Calculated properties

formula, case, theory, remark, 0 K bond dissociation energy [eV]
gas-phase dissociation Rh(acac)(CO) → Rh(CO) + acac, acac: acetylacetonato, B2GP-PLYP-D3(BJ)//ωB97X-D3(BJ), not checked against measurements, 3.50
gas-phase dissociation In(tBu)3 → In(tBu)2 + tBu, -, ωB97M-V//ωB97X-D3(BJ), not checked against measurements, 2.11
unimolecular decomposition of SiOF(g) to SiO(g) and F(g), -, ωB97M-V//ωB97X-D3(BJ), not checked against measurements, 3.48
gas-phase dissociation W(OMe) → W + OCH3, -, r²SCAN-D4//ωB97X-D3(BJ), "not checked against measurements; includes a large, rough spin-orbit shift; a ground state's spin is unsure", 3.49
gas-phase dissociation GaH2(NMe3) → GaH(NMe3) + H, -, CCSD(T)//ωB97X-D3(BJ), not checked against measurements, 2.02
gas-phase dissociation isoprene → CH2CHCCH2 + CH3, "parent molecule: 2-methyl-1,3-butadiene", ωB97M-V//ωB97X-D3(BJ), not checked against measurements, 3.82
gas-phase dissociation MeN=CH2 → CH2NCH2 + H, parent molecule: N-methylmethanimine, B2GP-PLYP-D3(BJ)//ωB97X-D3(BJ), not checked against measurements, 3.70
gas-phase dissociation Zr(vinyl)Cl3 → ZrCl3 + C2H3, -, PBE0-D3(BJ)//ωB97X-D3(BJ), not checked against measurements, 3.31
unimolecular decomposition of GeFI3(g) to GeI3(g) and F(g), -, B2GP-PLYP-D3(BJ)//ωB97X-D3(BJ), not checked against measurements, 4.75
gas-phase dissociation SiF2(OMe) → SiF2 + OCH3, -, B2GP-PLYP-D3(BJ)//ωB97X-D3(BJ), not checked against measurements, 2.92
gas-phase dissociation Nb(NEt2) → Nb + NEt2, -, r²SCAN-D4//ωB97X-D3(BJ), not checked against measurements, 3.29
gas-phase dissociation MgCl(OtBu) → MgCl + OtBu, -, B2GP-PLYP-D3(BJ)//ωB97X-D3(BJ), not checked against measurements, 4.16
unimolecular decomposition of WO2I(g) to WOI(g) and O(g), -, r²SCAN-D4//ωB97X-D3(BJ), not checked against measurements, 7.32
bond breaking in a free AgO molecule to give neutral Ag and O atoms, -, ωB97M-V//ωB97X-D3(BJ), not checked against measurements, 2.10
gas-phase dissociation Hf(NEt2)4 → Hf(NEt2)3 + NEt2, -, r²SCAN-D4//ωB97X-D3(BJ), not checked against measurements, 3.78
gas-phase dissociation HfPh(OMe)3 → Hf(OMe)3 + Ph, -, ωB97M-V//ωB97X-D3(BJ), not checked against measurements, 3.90